Computed values

| Compound | Symmetry | Functional | Single-axis rms displacement u_rms (Ba, 298 K) [angstrom] | Single-axis rms displacement u_rms (Zn, 298 K) [angstrom] | Single-axis rms displacement u_rms (Ir, 298 K) [angstrom] | Single-axis rms displacement u_rms (O, 298 K) [angstrom] |
|---|---|---|---|---|---|---|
| Ba3ZnIrO6 | No. 15 | r²SCAN | 0.089 | 0.118 | 0.068 | 0.101 |